First-principles data

Crystal & Space group & System & Theory & Remark & Result \\
\hline
SnSe$_2$ & - & 2D form, biaxial strain ε$_∥$ = -1.5% & HSE06 & - & electron affinity (EA) 4.9 eV \\
InAl$_3$P$_2$Sb$_2$ & Pm, No. 6 & - & MACE-MPA-0 (machine-learned potential) & - & V/N 26 Å³/atom \\
ordered Ta$_{0.5}$Nb$_{0.5}$C & Cm, No. 8 & -1% [001] uniaxial strain & r²SCAN & - & density of states N(E) averaged over approximately E$_F$ ± 0.4 eV 0.314 states/eV per atom \\
ordered RuGe$_{0.5}$Si$_{0.5}$ & Pmn2$_1$, No. 31 & +1% biaxial strain parallel to (001) & PBEsol & - & longest Ru bond length in the first coordination shell 2.531 Å; relative change in the (001) interplanar spacing -0.823 % \\
Ti$_2$Ta$_2$Si$_3$Ge & Pmm2, No. 25 & - & PET-OMat-S (machine-learned potential) & - & B$_0$ 142 GPa \\
MnCuCo2Pt2Ni2 & P4/mmm & - & r²SCAN & - & V/N 13 Å³/atom \\
B2 HfCo & Pm$\bar{3}$m, No. 221 & - & r²SCAN & without LO-TO splitting & highest-frequency Γ mode without LO–TO splitting 182 cm^-1 \\
Cs$_4$BiTaCl$_{12}$ & R$\bar{3}$m, No. 166 & - & PBE+D3(BJ) & - & calculated electronic band gap 0.9 eV \\